First-principles data

Formula; Space group; Functional; Remark; Result
V12AuAl3; Pmmm; r2SCAN; -; "zz component of the Au electric-field-gradient tensor in its principal axis system -1.95 ×10²¹ V/m²; electric field gradient asymmetry η at the gold nucleus 0.98; absolute value of the nuclear quadrupole coupling constant of gold 25.8 MHz; frequency of the uppermost Au NQR line 14.8 MHz"
BaZnSn; P63/mmc, #194; r2SCAN with spin–orbit coupling; The undoped crystal's own electrons and holes change the coefficient by 10 μV/K or more up to 10²⁰ per cm³ at 300 K, up to 10²⁰ at 600 K and up to 10²¹ at 900 K, and the second set's often at heavier doping and lower temperature too. Those values, of which some even have their sign reversed, hang on the overlap, and on giving electrons and holes the same relaxation time. r2SCAN can close a real gap; "thermopower S (undoped, T = 300 K) -6 μV/K; thermopower S (undoped, T = 600 K) -9 μV/K; thermopower S (undoped, T = 900 K) -9 μV/K"